Computed values

compound	symmetry	system	method	height relative to the unrelaxed terrace [Å]	d_min(Sb-Cu) [Å]
Cu	Fm3̄m	Sb impurity on the (111) surface, fcc-site adsorption of Sb on the 12.4 Å wide terraces of unreconstructed (557), A steps ({100} microfacets), 1 adatom per 7.6 Å of step	DFT-PBEsol	1.94	2.51